B2 AlFe, +1.6% biaxial strain in the (111) plane, other dimensions held | rev-vdW-DF2 | magnetic moment per atom: 0.3 μ_B/atom
orthorhombic NiPt2Mn3Fe2 (Pmm2, orthorhombic), -1.5% biaxial strain in the (001) plane | r2SCAN | magnetic moment per atom: 2.1 μ_B/atom